First-principles data

* amorphous Ga2O3 (a-Ga2O3), Ga atom (with a share of the trapped electrons; neighbours O at 1.89, 1.92 and 1.98 Å; nearest metal Ga at 2.50 Å; 4.75 Å from the defect) at interstitial H (charge -1; as a hydroxyl; nearest metals Ga at 2.4 Å, Ga at 2.4 Å, Ga at 2.9 Å, Ga at 3.3 Å and Ga at 3.4 Å): r2SCAN ΔSCF (remark: not checked against measurements; a learned potential made the glass; metals trap two of the electrons; includes a lasting rearrangement of the glass; without the cell's charged background, about 0.2 eV higher per unit of positive charge) Ga 2p BE shift vs. mean Ga BE of the defect-free film -0.58 eV
* amorphous oxide with a metal composition of In:Ga:Zn = 3:2:1, Ga atom (with a share of the trapped electrons; neighbours O at 1.83, 1.89 and 1.91 Å; nearest metal Ga at 2.44 Å; 1.66 Å from the defect) at an O vacancy (charge 0; the missing O was bonded to 2 In and 2 Ga; nearest metals Ga at 1.7 Å, Ga at 1.8 Å, In at 2.0 Å, In at 2.4 Å and In at 3.5 Å): r2SCAN ΔSCF (remark: not checked against measurements; a learned potential made the glass; includes a lasting rearrangement of the glass) Ga 2p BE shift vs. mean Ga BE of the defect-free film -0.32 eV
* amorphous In-Ga-O with In:Ga = 1:2, Ga atom (neighbours O at 1.89, 1.89, 1.91, 2.00 and 2.07 Å; nearest metal Ga at 3.08 Å; 2.56 Å from the defect) at interstitial H (charge +1; as a hydroxyl; nearest metals Ga at 2.3 Å, Ga at 2.5 Å, Ga at 2.6 Å, In at 2.8 Å and In at 2.9 Å): HSE06 ΔSCF on r2SCAN geometries (remark: not checked against measurements; a learned potential made the glass; without the cell's charged background, about 0.2 eV higher per unit of positive charge) Ga 2p BE shift vs. mean Ga BE of the defect-free film 0.18 eV
* amorphous Ga-Zn-O with Ga:Zn = 5:1, Ga atom (with a share of the trapped electrons; neighbours O at 1.89, 1.91 and 1.96 Å; nearest metal Ga at 2.50 Å; 1.57 Å from the defect) at an O vacancy (charge 0; the missing O was bonded to 3 Ga; nearest metals Ga at 1.6 Å, Ga at 1.6 Å, Ga at 2.9 Å, Zn at 3.7 Å and Ga at 3.7 Å): LAK ΔSCF on r2SCAN geometries (remark: not checked against measurements; a learned potential made the glass) Ga 2p BE shift vs. mean Ga BE of the defect-free film -0.96 eV
* amorphous In-Ga-O with In:Ga = 1:5, Ga atom (neighbours O at 1.78, 1.82, 1.89 and 1.94 Å; nearest metal Ga at 2.66 Å; 3.71 Å from the defect) at an O vacancy (charge +2; the missing O was bonded to 2 In and 2 Ga; nearest metals Ga at 1.7 Å, Ga at 2.2 Å, In at 2.5 Å, In at 2.9 Å and Ga at 3.1 Å): HSE06 ΔSCF on r2SCAN geometries (remark: not checked against measurements; a learned potential made the glass; includes a lasting rearrangement of the glass; without the cell's charged background, about 0.2 eV higher per unit of positive charge) Ga 2p BE shift vs. mean Ga BE of the defect-free film 0.64 eV
* pseudomorphic Al0.25Ga0.75N on GaN(0001), Ga atom (bonded to 3 N at 1.93 to 1.94 Å; 2.0 Å from the defect's centre; 1.0 Å into the GaN from the interface at the Ga face (0001) of GaN) at an N vacancy (charge +1; 1.6 Å into the GaN from the interface at the Ga face (0001) of GaN) in a stack: HSE06 ΔSCF (remark: atoms' shifts narrowly missed their lab check; one small model of the interface; the alloy is an ordered stand-in) Ga 2p CLS vs. the mean BE in the defect-free GaN interior 0.67 eV
* amorphous Ga-Zn oxide (Ga:Zn = 2:1), Ga atom (with a share of the trapped electrons; neighbours O at 1.90, 1.90 and 1.92 Å; nearest metal Ga at 2.46 Å; 3.9 Å from the defect) at an O vacancy holding one H (charge -1; as H on metal; the missing O was bonded to 2 Ga and 1 Zn; nearest metals Ga at 1.6 Å, Zn at 1.8 Å, Ga at 3.1 Å, Zn at 3.4 Å and Ga at 3.5 Å): HSE06 ΔSCF on r2SCAN geometries (remark: not checked against measurements; a learned potential made the glass; metals trap two of the electrons; without the cell's charged background, about 0.2 eV higher per unit of positive charge) Ga 2p BE shift vs. mean Ga BE of the defect-free film -0.64 eV
* zinc-blende gallium(III) arsenide, As-on-Ga antisite defect next to a C-on-As substitution (As_Ga–C_As), charge -1, atom: Ga with 1 C at 2.05 Å and 3 As at 2.49 to 2.52 Å, 2.0 Å from the defect: HSE06 ΔSCF on r2SCAN geometries (remark: such values missed their lab check, which had only other elements; one k-point can split like atoms by about 0.3 eV) ΔE_B(Ga 2p) relative to the perfect crystal -0.32 eV
* melt-quenched amorphous InGaZnO4 (quench rate 270 K/ps), Ga atom (neighbours O at 1.88, 1.88, 1.94, 1.96 and 2.10 Å; nearest metal Zn at 2.73 Å; 2.7 Å from the defect) at interstitial H (charge +1; as a hydroxyl; nearest metals Zn at 2.3 Å, Zn at 2.5 Å, Ga at 2.7 Å, Ga at 3.0 Å and In at 3.0 Å): r2SCAN ΔSCF (remark: not checked against measurements; a learned potential made the glass; without the cell's charged background, about 0.2 eV higher per unit of positive charge) Ga 2p BE shift vs. mean Ga BE of the defect-free film 0.49 eV
* amorphous In-Ga-O with In:Ga = 2:1, Ga atom (neighbours O at 1.87, 1.88 and 1.91 Å; H at 1.55 Å; nearest metal Ga at 3.17 Å; 1.56 Å from the defect) at an O vacancy holding one H (charge +1; as H on metal; the missing O was bonded to 2 In and 2 Ga; nearest metals Ga at 1.8 Å, Ga at 2.6 Å, In at 2.7 Å, Ga at 3.5 Å and Ga at 3.5 Å): HSE06 ΔSCF on r2SCAN geometries (remark: not checked against measurements; a learned potential made the glass; includes a lasting rearrangement of the glass; without the cell's charged background, about 0.2 eV higher per unit of positive charge) Ga 2p BE shift vs. mean Ga BE of the defect-free film 0.29 eV